| crystal | symmetry | case | method | remark | ΔE_sub [eV] |
|---|---|---|---|---|---|
| D022 NbAl3 | - | germanium-for-aluminum substitution (site 2 of 2), substitution level 1/27 | DFT (LDA) | doubtful: it includes the strain energy of another functional's geometry | 0.4 |
| Ni3Si | Pm-3m | As substituting for Ni, 1 in 24 | DFT-r2SCAN | - | 1.9 |